DFT results

Q: What does DFT-r2SCAN give for MgCoGa2 in P21/c?
A: The nearest neighbours (Co–Ga) is 2.37 Å and the nearest neighbours (Mg–Co) is 2.68 Å.

Q: What does DFT-r2SCAN give for SrAu2In2 in No. 139?
A: The nearest neighbours (Au–Au) is 2.74 Å, the nearest neighbours (Au–In) is 2.82 Å and the nearest neighbours (Sr–Au) is 3.47 Å.

Q: What does r2SCAN+rVV10 give for Li2AmBr6 in No. 162?
A: The nearest neighbours (Li–Br) is 2.73 Å and the nearest neighbours (Am–Br) is 2.77 Å.

Q: What does DFT-r2SCAN give for Rb2NaCaF6 in No. 225?
A: The nearest neighbours (Ca–F) is 2.21 Å, the nearest neighbours (Na–F) is 2.22 Å and the nearest neighbours (Rb–F) is 3.13 Å.